GW (G0W0 from PBE) gives ordered GaP$_{0.5}$As$_{0.5}$ (P$\bar{4}$m2, tetragonal) (using the Al$_{2}$PAs cell parameters) a theoretical smallest direct gap of 1.792 eV. When GaP0.5As0.5 (alloy, F-43m) is measured, the smallest direct gap is 2.04 eV (polycrystal, 1e+17 carriers per cm³, 300 K, electroreflectance). GGA-PBEsol predicts that BiSbSr$_{4}$ (Fmm2, orthorhombic) has a lattice constant a of 7.070 Å, a lattice constant b of 7.084 Å, a lattice constant c of 17.77 Å, a density of 5.086 g/cm³ and a mean distance to the nearest neighbour of 3.363 Å. GGA-PBE predicts that w-AlN has a lattice constant a of 3.130 Å, a lattice constant c of 5.018 Å, a density of 3.197 g/cm³ and a mean distance to the nearest neighbour of 1.903 Å. Experiment gives it a = 3.111, c = 4.978 Å (wurtzite, 298 K) and a density of 3.27 g/cm³ (wurtzite, ceramic). PBE+D3(BJ) predicts that BeBrI (Ima2, orthorhombic) (biaxial ε$_{∥}$ = -1.2%, (001) plane) has a theoretical smallest direct gap of 4.466 eV. GGA-PBEsol gives RbRu4O8 (I4/m) (+3.6% biaxial strain in the (001) plane, other dimensions held) a density of states within about 0.4 eV of the Fermi level of 0.709 states/eV per atom, an energy relative to the unstrained cell of 22.98 meV/atom and a mean in-plane stress, positive in tension of 8.672 GPa. GGA-PBEsol gives CuPt (P4/mmm, tetragonal) a lowest optical phonon at the zone centre (negative if imaginary) of 168.1 cm⁻¹. GGA-PBE gives Cu$_{3}$Pt$_{2}$ (R$\bar{3}$m, rhombohedral) (biaxial ε$_{∥}$ = -1%, (11$\bar{2}$0) plane) a lattice constant c of 31.97 Å, a density of 14.31 g/cm³, a mean distance to the nearest neighbour of 2.562 Å, a shortest distance from Cu to its first shell of neighbours of 2.510 Å and a longest distance from Cu to its first shell of neighbours of 2.727 Å. GGA-PBE gives N$_{4}$Ti$_{2}$WZr (P$\bar{3}$m1, trigonal) a volume of 10.6 Å³/atom. PET-MAD-S 1.6 (machine-learned potential) gives In$_{9}$Lu$_{2}$Sc (P$\bar{3}$m1, trigonal) a formation energy of -0.42 eV/atom. GGA-PBEsol gives ordered Sc$_{0.5}$In$_{0.25}$Al$_{0.25}$N (R3m, rhombohedral) (R3m-ordered, unlike-pair fraction 30%) a volume of 10.8 Å³/atom. r²SCAN gives Hf$_{2}$O$_{6}$SnSr (Amm2, orthorhombic) a volume of 14.0 Å³/atom. GGA-PBE predicts that InGa4AlSb6 (Cm) (-1.5% biaxial strain in the (001) plane) has an energy relative to the unstrained cell of 3.783 meV/atom and a mean in-plane stress, positive in tension of -1.281 GPa. r²SCAN predicts that CSi$_{4}$Sn$_{3}$ (Pm, monoclinic) (+0.8% uniaxial strain parallel to [100]) has a volume of 22.0 Å³/atom. r²SCAN predicts that Fe2P-type Ni$_{2}$P (remark: doubtful: it includes the strain energy of another functional's geometry) has a formation energy of -0.47 eV/atom. In the lab, it shows a formation enthalpy of -44 kcal/mol (298 K). HSE06@PBE predicts that BeZn3O4 (I-42m) has a theoretical smallest direct gap of 3.429 eV. GGA-PBEsol gives Ge5C3 (Pm) a density of 5.837 g/cm³, a mean distance to the nearest neighbour of 2.039 Å, a lattice constant a of 5.639 Å, a lattice constant b of 3.353 Å, a lattice constant c of 6.007 Å and a β of the conventional cell of 90.15 °. r²SCAN gives NbS$_{2}$Sn (P6$_{3}$/mmc, hexagonal) (at a pressure of 3 GPa) a density of states within about 0.2 eV of the Fermi level of 0.312 states/eV per atom. r²SCAN predicts that S$_{2}$SeZn$_{3}$ (P3m1, trigonal) (biaxial ε$_{∥}$ = +4.5%, (0001) plane) has a volume of 21.9 Å³/atom. WC predicts that FeMnPt (Fmm2, orthorhombic) has a theoretical band gap of 0.00 eV. GGA-PBE gives Sb$_{7}$Sn (R$\bar{3}$, rhombohedral) a formation energy of 0.11 eV/atom. mBJ predicts that ordered Zr$_{0.5}$Hf$_{0.5}$O$_{2}$ (I$\bar{4}$m2, tetragonal) (using the ZrTiO$_{4}$ cell parameters) has a theoretical band gap of 5.28 eV. RPBE gives LiO$_{6}$ScZr$_{2}$ (I$\bar{4}$2m, tetragonal) a theoretical band gap of 3.18 eV. HSE06@PBE gives lead-tin yellow type I (O$_{4}$Pb$_{2}$Sn) (P4$_{2}$/mbc, tetragonal) a theoretical band gap of 3.11 eV. PBE+U gives AgF$_{6}$FeV (P4$_{2}$nm, tetragonal) a largest spin moment on one atom of 3.790 μB. PBE+U gives BaMnO$_{4}$Sc (Pnma, orthorhombic) a volume of 17.7 Å³/atom. GGA-PBEsol predicts that NbP (I41md) (-1% biaxial strain in the (110) plane) has a lattice constant a of 3.310 Å, a lattice constant c of 11.17 Å, a density of 6.725 g/cm³, a mean distance to the nearest neighbour of 2.497 Å, a shortest distance from Nb to its first shell of neighbours of 2.497 Å and a longest distance from Nb to its first shell of neighbours of 2.528 Å. Experiment gives unstrained NbP (tetragonal, I41md) a density of 6.5 g/cm³ (298 K). Experiment gives unstrained NbP (β, NbAs type, I41md) a = 3.334, c = 11.378 Å. rSCAN gives Au$_{3}$CuSn$_{2}$ (Immm, orthorhombic) a density of states within about 0.2 eV of the Fermi level of 0.314 states/eV per atom. PW91 gives GeNi$_{6}$SiTa (P$\bar{6}$, hexagonal) a density of states within about 0.2 eV of the Fermi level of 0.471 states/eV per atom. r²SCAN gives AlB2-type B$_{2}$Mo a density of states within about 0.2 eV of the Fermi level of 0.477 states/eV per atom, a mean Fermi velocity of 6.705 10⁵ m/s, a shear modulus (Hill average) of 169.7 GPa, a Young's modulus (Hill average) of 431.3 GPa, an elastic constant C11 of 623.3 GPa and an elastic constant C12 of 131.5 GPa. In experiments on B2Mo (phase not stated), the Young's modulus is 569 GPa. PBE0 gives ordered Sn$_{0.5}$Ge$_{0.5}$HfO$_{4}$ (Cmm2, orthorhombic) (at a pressure of 8 GPa) a theoretical band gap of 5.09 eV. GGA-PBE predicts that GaAl7As8 (P-4m2) (+2% biaxial strain in the (001) plane) has a volume of 24.1 Å³/atom. HSE predicts that In2GaAlSbAs3 (Pmm2) (-1% uniaxial strain along [010]) has a theoretical smallest direct gap of 0.935 eV.